HSE06 hybrid DFT gives a neutral In vacancy (site 1 of 5) in In5AlN5As (space group P1) (24-atom cell) (remark: doubtful: a missing or small moment may come from starting with too little spin, or none) a density of states N(E) averaged over approximately E_F ± 0.4 eV of 0.198 states/eV per atom.

DFT (PBEsol) gives Zr(Hf) in Ge1 Hf3 Si2 Ti3 (space group P31m) (site fraction 1/9) a density of states N(E) averaged over approximately E_F ± 0.4 eV of 0.683 states/eV per atom.

v2-sregTM predicts that Cu1 Fe2 Hf3 (space group P4/mmm) has a density of states N(E) averaged over approximately E_F ± 0.4 eV of 0.591 states/eV per atom.

r2SCAN meta-GGA gives Si substituting for Ga (site 2 of 3) in In3Ga3N4As2 (space group P3m1) (1 in 9) a density of states N(E) averaged over approximately E_F ± 0.4 eV of 0.138 states/eV per atom.